crystal; system; functional; remark; energy change on adsorption of the intact molecule (negative if bound) [eV]
TiN(111) surface with a full O monolayer at bulk-continuation N sites, one in three O present as O-H; tricarbonyl(2,3-dimethylbutadiene)ruthenium adsorbed, A = 0.93 nm² per cell; optB88-vdW//r²SCAN+rVV10; not checked against measurements; -0.95